r²SCAN predicts that Au3Sr7 (P63mc) has a color coordinate L* of 87, a CIE a* of -3, a yellowness (b*) of 5 and a chroma C* of 6.
r²SCAN predicts that ordered Hf0.75Zr0.125Ti0.125 (Amm2) has a color coordinate L* of 81, a CIE a* of -3, a yellowness (b*) of 2 and a chroma C* of 4.
r²SCAN predicts that MoV8Nb3 (P3m1) has a color coordinate L* of 84, a CIE a* of -2, a yellowness (b*) of 2 and a chroma C* of 3.
r²SCAN gives Al2AgPd8 (Immm) a color coordinate L* of 82, a CIE a* of 0.00, a yellowness (b*) of 3 and a chroma C* of 3.